Computed values

Crystal  Space group  System  Method  Remark  Result
RhPd2In4  I4/mmm  neutral In vacancy, 28-atom cell, from the pure elements  hybrid DFT (HSE06)  doubtful: it includes the strain energy of another functional's geometry  defect formation enthalpy ΔHf 1.33 eV
Ca4PtAu(001)  C2/c  5.5 Å slab  DFT (r2SCAN)  -  theoretical E_gap 0.00 eV
ScAg4  I4/m  substitutional lead on the silver site (Pb_Ag), with 4.17% lead  hybrid DFT (HSE06)  -  average DOS within approximately ±0.4 eV of the Fermi level 0.245 states/eV per atom
Zr4PdAu(110)  P4/mmm  4.7 Å slab  hybrid DFT (HSE06)  -  average DOS within approximately ±0.2 eV of the Fermi level 0.874 states/eV per atom
MgCd2Zn3Se6  Cm  substitutional chlorine on the selenium site (Cl_Se) (next to 3 Cd and 1 Zn), with 16.7% chlorine  hybrid DFT (HSE06)  -  theoretical widest DOS gap near the Fermi level EF 1.330 eV; theoretical E_gap (HOMO-LUMO) 0.000 eV
CdAlSbS(11-20)  R3m  10.6 Å slab  DFT (r2SCAN)  -  ionization potential 5.36 eV
Pt3GaO8  R-3m  substitutional mercury on the gallium site (Hg_Ga), 1 in every 4 substituted  rVV10  -  average DOS within approximately ±0.4 eV of the Fermi level 0.592 states/eV per atom
MgSc5Ir4(110)  P4/mmm  6.6 Å slab  optB88-vdW  -  average DOS within approximately ±0.2 eV of the Fermi level 0.747 states/eV per atom
CeRu4Sn6  I-42m  -  hybrid DFT (HSE06)  -  theoretical lowest direct bandgap 0.380 eV
La8Ge5As  I-4  neutral Ge vacancy (site 2 of 2), 28-atom cell  DFT (r2SCAN)  -  mean radial shift ⟨Δr⟩ of the defect's first neighbours (negative if inward) 0.065 Å; maximum atomic displacement in the host lattice 0.144 Å
SrPt2ZnGe  I-4m2  -  DFT (r2SCAN)  -  average DOS within approximately ±0.2 eV of the Fermi level 0.497 states/eV per atom
Nb2Mo2S7Se  Cm  -  rev-vdW-DF2  -  volume per atom 18.9 Å^3/atom
ordered W0.75Mo0.25C(100)  Imm2  5.8 Å slab  WC  -  work function Φ 4.27 eV
TaCo  P63/mmc  -  PBEsol+SOC  -  average DOS within approximately ±0.4 eV of the Fermi level 1.176 states/eV per atom
Cu2MoO5  C2/m  -  DFT-PBEsol  doubtful: the moment doesn't fit the electron count, so bands are partly filled on this k-mesh  average DOS within approximately ±0.4 eV of the Fermi level 0.342 states/eV per atom; spin polarization P close to the Fermi level -17.64 %; largest local magnetic moment (spin contribution) 0.404 μB
MnAu2Ag(100)  I-4m2  6.0 Å slab  DFT (r2SCAN)  -  average DOS within approximately ±0.2 eV of the Fermi level 0.435 states/eV per atom; largest local magnetic moment (spin contribution) 4.560 μB
CaPtZnAl2  I4mm  substitutional magnesium on the zinc site (Mg_Zn), 1 in every 9 substituted  DFT (r2SCAN)  -  average DOS within approximately ±0.4 eV of the Fermi level 0.462 states/eV per atom
ordered AlP0.25As0.25Sb0.5  Amm2  -  r2SCANh  -  theoretical E_gap 1.45 eV
ordered ZnS0.375Se0.625  R3m  -  BEEF-vdW  -  theoretical widest DOS gap near the Fermi level EF 1.472 eV; theoretical E_gap (HOMO-LUMO) 1.472 eV
ordered Ca3Ga0.5Al0.5  I4/mmm  -  vdW-DF-cx  -  average DOS within approximately ±0.2 eV of the Fermi level 0.770 states/eV per atom
potassium aurate(100)  Cmcm  10.8 Å slab  DFT-PBEsol  -  electron affinity 2.96 eV
LaTi2Ga4(100)  I4/mmm  6.8 Å slab  r2SCAN+SOC  doubtful: it includes the strain energy of another functional's geometry  specific surface energy 1.41 J/m2
ZnCu2Ag12  Immm  -  vdW-DF3-opt1  -  theoretical E_gap 0.00 eV
Mg2SeI2  P-3m1  isolated sheet, 2-layer stack  HISS+SOC  -  electron affinity 3.17 eV
TbPo  Fm-3m  -  HISS  -  net spin moment 3.14 μ_B/atom
K3HfTa2O9  P-3m1  neutral carbon interstitial defect (C_i), supercell of 45 atoms  r2SCAN+SOC  doubtful: the average over energy may be far from the value at the Fermi level itself, and can even change the other way  average DOS within approximately ±0.4 eV of the Fermi level 0.061 states/eV per atom
Cu3AsS2Se2  Fmm2  substitutional germanium on the arsenic site (Ge_As), 1 in every 4 substituted  PET-OMat-S (machine-learned potential)  -  substitutional energy -1.01 eV
Fe2Ge  -  (110) surface slab, around 11 Å in thickness  hybrid DFT (HSE06)  -  theoretical E_gap 0.00 eV
Hf3Ta2C5  C2/m  neutral antisite hafnium on the tantalum sublattice (Hf_Ta), supercell of 30 atoms  MS1  -  average DOS within approximately ±0.4 eV of the Fermi level 0.230 states/eV per atom
ordered Sn0.25Ge0.625Si0.125  Pmm2  neutral vacant germanium site (Va_Ge) (site 3 of 5), 32-atom supercell, referenced to the pure elements  DFT (LDA)  doubtful  defect formation enthalpy ΔHf 2.21 eV
K3BiAs6Se12  P-3  neutral vacant arsenic site (Va_As), supercell of 44 atoms  HLE17  -  largest local magnetic moment (spin contribution) 0.321 μB
orthorhombic MnAl6  -  substitutional indium on the aluminum site (In_Al) (site 1 of 3), 1 in every 24 substituted  DFT-PBEsol  -  substitutional energy 0.86 eV